First-principles data

According to r²SCAN+rVV10, bismuth oxide (Pnma) has a density of 8.90 g/cc, an E_compound − E_competing phases of 45 meV atom⁻¹ and a cohesive energy of the solid of 4.03 eV per atom. As measured, Bi2O3 (P21/c) has a cohesive energy of 3.61 eV per atom (heats of formation). As measured, Bi2O3 (bismite, P21/c) has a density of 9 g/cm³.

According to r2SCAN meta-GGA, Mg2MnGa3 (Cmcm) has a density of 5.11 g/cc, an E_compound − E_competing phases of -15 meV atom⁻¹, a cohesive energy of the solid of 2.73 eV per atom and a density of states at the Fermi level of 0.32 per eV per atom.

At the r2SCAN meta-GGA level, ZrIrP (F-43m) shows a density of 9.61 g/cc, an E_compound − E_competing phases of 182 meV atom⁻¹ and a cohesive energy of the solid of 6.48 eV per atom.

At the DFT (PBE) level, LiCu2Ge (Fm-3m) shows a density of 6.66 g/cc, an E_compound − E_competing phases of -6 meV atom⁻¹, a cohesive energy of the solid of 3.28 eV per atom and a density of states at the Fermi level of 0.24 per eV per atom.

At the r2SCAN meta-GGA level, L11 PtCu shows a density of 15.77 g/cc, an E_compound − E_competing phases of -24 meV atom⁻¹, a cohesive energy of the solid of 4.97 eV per atom and a density of states at the Fermi level of 0.38 per eV per atom. In experiments on PtCu (hongshiite, R-3m), the density is 15.75 g/cm³.

According to r²SCAN+rVV10, RbScHf2O6 (P3m1) has a density of 7.63 g/cc, an E_compound − E_competing phases of 136 meV atom⁻¹ and a cohesive energy of the solid of 6.97 eV per atom.

At the r²SCAN+rVV10 level, PdBrCl (R-3) shows a density of 4.94 g/cc, an E_compound − E_competing phases of 9 meV atom⁻¹ and a cohesive energy of the solid of 2.96 eV per atom.

According to r2SCAN meta-GGA, Hf2FeSi2 (P4/mbm) has a density of 9.83 g/cc, an E_compound − E_competing phases of 41 meV atom⁻¹, a cohesive energy of the solid of 6.05 eV per atom and a density of states at the Fermi level of 0.33 per eV per atom.

At the r2SCAN meta-GGA level, FePd3 (I4/mmm) shows a density of 10.82 g/cc, an E_compound − E_competing phases of 6 meV atom⁻¹, a cohesive energy of the solid of 4.39 eV per atom and a density of states at the Fermi level of 0.46 per eV per atom.

At the r2SCAN meta-GGA level, TlTiWO5F (Ima2) shows a density of 6.42 g/cc and a cohesive energy of the solid of 5.72 eV per atom.

At the r2SCAN meta-GGA level, TlCuS (Pnma) shows a density of 7.75 g/cc, an E_compound − E_competing phases of -14 meV atom⁻¹ and a cohesive energy of the solid of 3.34 eV per atom.

According to DFT (PBE), GdHS (P63/mmc) has a density of 6.71 g/cc, an E_compound − E_competing phases of -115 meV atom⁻¹ and a cohesive energy of the solid of 4.55 eV per atom.